Compound, Symmetry, Theory, Theoretical onset above band gap [eV], Onset of direct absorption at 10 per μm [eV], Direct absorption at 589 nm [per μm], Efficiency of an ideal solar cell 0.5 μm thick by direct absorption [%]
barium manganate(VI) (BaMnO4), P2_12_12_1, r2SCAN+U shifted to the HSE06 gap, 0.05, 1.91, 24, 17.2
AcMnIO6, P312, r2SCAN shifted to the HSE06 gap, 0.69, 4.76, 0.00, 4.2
sodium yttrium hafnium selenide Na2Y2HfSe6, C2/m, r2SCAN+rVV10 shifted to the HSE06 gap, 0.82, 3.25, 0.00, 2.9
Cs2KAlBi2 intermetallic, Ibam, r2SCAN shifted to the HSE06 gap + spin-orbit coupling, 0.20, 1.62, 22, 19.6
thallium palladium chloride Tl2PdCl4, P4/mmm, r2SCAN+rVV10 shifted to the HSE06 gap, 1.97, 4.44, 0.00, 0.9
cesium calcium tin sulfide Cs2CaSn2S4, C2/m, r2SCAN+rVV10 shifted to the HSE06 gap, 0.41, 2.61, 2.6, 19.5
CoMn2O24P6V3, P1, r2SCAN+U shifted to the HSE06 gap, 0.01, 3.04, 1.9, 28.3
cesium ruthenium oxide Cs3RuO3, Cmcm, r2SCAN+rVV10 shifted to the HSE06 gap, 0.06, 4.06, 0.00, 9.0
silver hafnium telluride Ag4HfTe4, I-42m, r2SCAN+rVV10 shifted to the HSE06 gap, 0.22, 2.84, 0.00, 10.5
osmium(VI) fluoride (OsF6), Pnma, r2SCAN+rVV10 shifted to the HSE06 gap, 0.00, 1.68, 0.33, 17.1
strontium lead oxide Sr2Pb7O16, R-3, r2SCAN shifted to the HSE06 gap, 0.52, 2.47, 7.1, 16.0
C38H30S2, P-1, r2SCAN+rVV10 shifted to the HSE06 gap, 0.00, 1.57, 3.3, 26.7